Compound & Symmetry & Functional & Result \\
\hline
cubic Au$_{2}$TiAl & Fm$\bar{3}$m, No. 225 & SCAN+rVV10 & mean density of states in a window of roughly ±0.2 eV centred on E$_{F}$ 0.428 states/eV per atom; average band velocity magnitude at E$_{F}$ 4.982 10⁵ m/s \\
monoclinic ordered CuGa$_{0.5}$Al$_{0.5}$ & C2/m, No. 12 & r²SCAN & calculated band gap E$_{g}$ 0.0 eV \\